Computed values

Compound & Space group & Theory & Result \\
\hline
triclinic CaV(BO$_{3}$)$_{2}$ & P$\bar{1}$ & r2SCAN+U & elastic constant (C45) -1.1 GPa; elastic constant (C46) -21.0 GPa; elastic constant (C56) 24.1 GPa \\
tetragonal Ca$_{2}$PtZn$_{4}$Ga$_{3}$ & P$\bar{4}$m2 & r2SCAN & density 6.63 g/cm³ \\